Computed values

When ordered Ta0.4Nb0.6N in P-6m2, no. 187 is calculated with GGA-PBE (remark: doubtful), the density of electronic states g(E) within roughly 0.2 eV on either side of the Fermi level is 0.077 states/eV per atom.